Simulation summary

At the GGA-PBE level, the (11-20) surface of InAlPSb (R3m) (4.2 Å film) shows an electron affinity χ of 3.63 eV.
At the HSE06 level, Fe substituting for Mn in rutile MnF2 (P42/mnm) (1 in 8) (remark: doubtful) shows a computed max. energy gap near EF of 3.589 eV. Experimentally, undoped MnF2 (rutile, P42/mnm) has a band gap of 9.0 eV.
At the GGA-PBE level, the (010) surface of HfZr2N3 (Pmmn) (6.9 Å film) (remark: doubtful) shows a density of states within about 0.2 eV of the Fermi energy of 0.320 states/eV per atom.
According to LDA, orthorhombic NbTa2CN2 (Amm2) has a density of states within about 0.2 eV of the Fermi energy of 0.234 states/eV per atom.
According to r²SCAN, Li2TaNbO6 (C2) has an electron band mass of 1.74 m_e.
According to PET-MAD-S 1.6+D3(BJ) (machine-learned potential), a 2D form of 1T-SnSSe (3 layers thick) has a cleaving energy of 0.32 J/m².
According to PET-OMat-S (machine-learned potential), the (100) surface of Th2CoN3 (Immm) (7.0 Å film) has a specific surface energy of 1.56 J/m².
At the WC level, the (001) face of orthorhombic platinum monosilicide (Pnma) (d_slab = 14.9 Å) shows a computed VBM–CBM gap of 0.00 eV. As measured, bulk PtSi (B31, Pnma) has a band gap of 0 eV (a metal, no gap).
At the r²SCAN level, a mercury substitutional on aluminum in tetragonal Al2GaInN4 (P-42m) (substituted fraction x = 1/8) shows a substitution energy of 6.81 eV.
At the rVV10 level, Sn3Si7 (R3m) shows a density of states within about 0.4 eV of the Fermi energy of 0.075 states/eV per atom.
At the PET-OMat-S (machine-learned potential) level, the (11-20) face of rhombohedral zinc silicon nitride (R-3m) (d_slab = 5.6 Å) shows a specific surface energy of 1.20 J/m².
According to GGA-PBEsol, a neutral phosphorus-on-arsenic antisite in tetragonal Al6P5As (P-4m2) (48-atom supercell, referenced to the pure elements) has a formation energy of -0.32 eV.